aluminium nitride, Mg atom occupying an Al lattice site adjacent to a Zn atom occupying an Al lattice site (Mg_Al–Zn_Al), charge 0, spin 1, about Cs symmetry, nucleus: Zn with 4 N at 1.93 to 2.13 Å, part of the defect, 2.06 Å from the atom with the most spin by DD-PBE0 on HSE06 geometries (remark: the isotropic part lacks core polarization) -> ⁶⁷Zn isotropic hyperfine interaction A_iso -61.4 MHz, b(⁶⁷Zn) (hyperfine convention A∥ = a + 2b) 3.86 MHz